Simulation summary

Calculations on SrZn₂ (space group Fd3̄m, No. 227) with GGA-PBEsol yield a min. optical phonon freq. at Γ (imag. as negative) of 76.64 cm⁻¹.